Task: estimate the PBE result for B2 AuMn in Pm-3m, #221 (+1.5% biaxial strain parallel to (111)).
Answer: magnetic moment 0.00 μB per atom

Task: estimate the PBE result for tetragonal C2GaMn6Pb in P4/mmm, #123.
Answer: magnetic moment 0.89 μB per atom

Q: What does revPBE give for β-N4Si3 in P63/m, #176 (starting from the P63 structure) (remark: doubtful: it includes the strain energy of another functional's geometry)?
A: The E − E(P31c) is 1.25 meV atom⁻¹.

Q: What does r²SCAN give for hexagonal NZr in P63/mmc, #194?
A: The DOS near EF (about ±0.2 eV) is 0.307 states/eV per atom and the average Fermi velocity is 6.252 10⁵ m/s.

Q: What does PBE+rVV10L give for hexagonal N2NbTa in P-6m2, #187?
A: The average volume per atom is 10.7 Å3/atom.

Task: estimate the PBE result for a sheet of MoSeTe (-1.5% uniaxial strain along a shortest lattice vector).
Answer: average nearest-neighbor distance ⟨dNN⟩ 2.603 Å, distance between the outermost atomic planes 3.493 Å, d_min(Se–first shell) 2.548 Å, longest Se bond length in the first coordination shell 2.560 Å and in-plane strain perpendicular to the loading direction 0.320 %

Task: estimate the EAM (force field) result for hcp Mg.
Answer: C44 13.82 GPa, νH 0.310, polycrystalline longitudinal elastic wave velocity vl 5.666 km/s, transverse sound velocity vt of the polycrystalline aggregate 2.971 km/s and elastic-constant Debye temperature TD 347.4 K
Measurements on it find a C44 of 16.6 GPa (hexagonal, single crystal, 293 K, isothermal), a Poisson's ratio of 0.291, a longitudinal speed of sound of 5.8 km/s, a transverse speed of sound of 3050 m/s, or 3.05 km/s (mean value) and a Debye temperature of 403 K (calorimetric).

Task: estimate the PBEsol result for trigonal AlAsGaN in P3m1, #156 (under uniaxial strain of +1.5% in the [1-100] direction).
Answer: average volume per atom 16.6 Å3/atom

Q: What does MACE-MPA-0 (machine-learned potential) give for rhombohedral GeO6TiZn2 in R3, #146 (remark: without LO-TO splitting)?
A: The ω_max(Γ) is 662 cm⁻¹.

Task: estimate the PBEsol result for ScTaO4 in Pc (at 12 GPa).
Answer: average volume per atom 10.1 Å3/atom

Task: estimate the rigid-ion Morse (force field) result for ZrTiO4 in I41/amd (+1.5% biaxial strain in the (100) plane, other dimensions held).
Answer: strain energy 6.729 meV atom⁻¹ and average in-plane stress (tensile positive) 5.199 GPa

Task: estimate the PET-OMat-S (machine-learned potential) result for Ag2Li2Ta3NbO12 in R3 (-1.6% biaxial strain in the (0001) plane).
Answer: average volume per atom 11.7 Å3/atom